DFT results

| formula | symmetry | functional | reflectance (450 nm) [%] | reflectance (550 nm) [%] | reflectance (633 nm) [%] | reflectance (650 nm) [%] |
|---|---|---|---|---|---|---|
| intermetallic Y3Zr7Ir4 | C2/m | r²SCAN | 44 | 49 | 52 | 52 |
| Ca3In2Ge3 (calcium indium germanide) | Cmcm | r²SCAN | 56 | 57 | 53 | 52 |